DFT results

Calculations on Si: silicon with 3 Cu added and 1 Si removed, in charge state +1, structure a61171 with r²SCAN yield an energy relative to the initial configuration of -1.26 eV.